Nb2MoZn [P4/mmm], uniaxially strained by -2.25% along [110]; PBEsol+DMFT; largest lasting magnetic moment of any d shell in the paramagnetic regime 0.077 μB; maximum equal-time d-shell moment 1.757 μB; quasiparticle mass enhancement 1.095
FeB2 [Pnma]; PBEsol+DMFT; largest lasting magnetic moment of any d shell in the paramagnetic regime 0.000 μB; maximum equal-time d-shell moment 1.649 μB
Hf2Ni2Sn [Cmmm]; PBEsol+DMFT; largest lasting magnetic moment of any d shell in the paramagnetic regime 0.044 μB; maximum equal-time d-shell moment 1.036 μB; quasiparticle mass enhancement 1.086
stannite-type Cu2MnSnS4, (110) in-plane biaxial strain of +1%; PBEsol+DMFT; largest lasting magnetic moment of any d shell in the paramagnetic regime 4.475 μB; maximum equal-time d-shell moment 4.521 μB
CaRhAl4Si2 [P4/mmm]; PBEsol+DMFT; largest lasting magnetic moment of any d shell in the paramagnetic regime 0.043 μB; maximum equal-time d-shell moment 1.064 μB; quasiparticle mass enhancement 1.005
Mn2FeSi [F-43m], on the lattice of Mn2FeGe; PBEsol+DMFT; largest lasting magnetic moment of any d shell in the paramagnetic regime 2.936 μB; maximum equal-time d-shell moment 3.233 μB
Ti2C [P-3m1]; PBEsol+DMFT; largest lasting magnetic moment of any d shell in the paramagnetic regime 0.119 μB; maximum equal-time d-shell moment 1.560 μB; quasiparticle mass enhancement 1.133
SrNiSi [P4/nmm]; PBEsol+DMFT; largest lasting magnetic moment of any d shell in the paramagnetic regime 0.053 μB; maximum equal-time d-shell moment 0.968 μB; quasiparticle mass enhancement 1.110
MgNb2O5 [Cmcm]; PBEsol+DMFT; largest lasting magnetic moment of any d shell in the paramagnetic regime 0.141 μB; maximum equal-time d-shell moment 1.417 μB; quasiparticle mass enhancement 1.187
NbP [I4_1md]; PBEsol+DMFT; largest lasting magnetic moment of any d shell in the paramagnetic regime 0.000 μB; maximum equal-time d-shell moment 1.716 μB; quasiparticle mass enhancement 1.078
Y2Rh6BC [Fm-3m]; PBEsol+DMFT; largest lasting magnetic moment of any d shell in the paramagnetic regime 0.088 μB; maximum equal-time d-shell moment 1.230 μB; quasiparticle mass enhancement 1.161
YMn2GeSi [I4mm]; PBEsol+DMFT; largest lasting magnetic moment of any d shell in the paramagnetic regime 1.983 μB; maximum equal-time d-shell moment 2.640 μB
L12 CrPt3 [Pm-3m]; PBEsol+DMFT; largest lasting magnetic moment of any d shell in the paramagnetic regime 3.530 μB; maximum equal-time d-shell moment 3.771 μB
FeCd2Ag [P4/mmm], (001) in-plane biaxial strain of +3%; PBEsol+DMFT; largest lasting magnetic moment of any d shell in the paramagnetic regime 2.262 μB; maximum equal-time d-shell moment 2.503 μB
CaRuCuSi2 [I-4m2]; PBEsol+DMFT; largest lasting magnetic moment of any d shell in the paramagnetic regime 0.118 μB; maximum equal-time d-shell moment 1.403 μB; quasiparticle mass enhancement 1.082
MoPt2 [Immm], uniaxial strain ∥ [010]: -3%, transverse dimensions constant; PBEsol+DMFT; largest lasting magnetic moment of any d shell in the paramagnetic regime 0.116 μB; maximum equal-time d-shell moment 1.777 μB; quasiparticle mass enhancement 1.077
Ti4IrZn3 [P4/mmm], fixed Sc4IrZn3 cell; PBEsol+DMFT; largest lasting magnetic moment of any d shell in the paramagnetic regime 0.314 μB; maximum equal-time d-shell moment 1.736 μB; quasiparticle mass enhancement 1.312
Zr6Cr3CuIr2 [Cmmm]; PBEsol+DMFT; largest lasting magnetic moment of any d shell in the paramagnetic regime 1.375 μB; maximum equal-time d-shell moment 2.396 μB; quasiparticle mass enhancement 1.882
bcc Mo; PBEsol+DMFT; largest lasting magnetic moment of any d shell in the paramagnetic regime 0.071 μB; maximum equal-time d-shell moment 1.748 μB; quasiparticle mass enhancement 1.102
MoCu3 [Pmmn], on the lattice of MoNi3; PBEsol+DMFT; largest lasting magnetic moment of any d shell in the paramagnetic regime 0.455 μB; maximum equal-time d-shell moment 1.895 μB; quasiparticle mass enhancement 1.305
Zr2VFe3 [R-3m]; PBEsol+DMFT; largest lasting magnetic moment of any d shell in the paramagnetic regime 0.782 μB; maximum equal-time d-shell moment 1.983 μB; quasiparticle mass enhancement 1.871
ZrV2S4Se2 [P-3m1], -1.5% biaxial strain in the (0001) plane; PBEsol+DMFT; largest lasting magnetic moment of any d shell in the paramagnetic regime 0.793 μB; maximum equal-time d-shell moment 1.941 μB; quasiparticle mass enhancement 1.755
TiNbC [R3m]; PBEsol+DMFT; largest lasting magnetic moment of any d shell in the paramagnetic regime 0.107 μB; maximum equal-time d-shell moment 1.705 μB; quasiparticle mass enhancement 1.114
α-Sr2VO4 [I4/mmm]; PBEsol+DMFT; largest lasting magnetic moment of any d shell in the paramagnetic regime 0.677 μB; maximum equal-time d-shell moment 1.575 μB; quasiparticle mass enhancement 2.097